{"compound": "SbCl3F2", "space_group": "I-4", "method": "r2SCAN+D4", "density [g/cm³]": 3.01, "energy above competing phases [meV/atom]": -5}
{"compound": "Cd2Re6O3N9", "space_group": "R3", "method": "DFT (r2SCAN)", "density [g/cm³]": 10.03, "energy above competing phases [meV/atom]": 108, "cohesive energy [eV/atom]": 5.26, "states at Fermi level [per eV per atom]": 0.30}